DFT results

Nb2CN (Imm2, #44)
functional: r2SCAN meta-GGA
formation energy: -0.85 eV per atom

α-Ga4GeO8, Zn-for-Ga substitution (ZnGa) (6-fold site), 1/8 substitution
functional: revPBE
theoretical largest spacing between adjacent energy levels near the Fermi level: 2.031 eV
theoretical HOMO-LUMO gap: 0.000 eV

Ru2Ni (11-20) surface (P-3m1, #164), 3.9 Å thick
functional: GGA-PBE
DOS within ~0.2 eV of E_F: 1.368 states/eV per atom

Li2Sb2Se3S (P1, #1)
functional: PET-OMat-S (machine-learned potential)
remark: doubtful: the cell and its end members may not have kept one structure
enthalpy of mixing ΔH_mix from the C2/c end members LiSbS2 and LiSbSe2: -4.855 meV per atom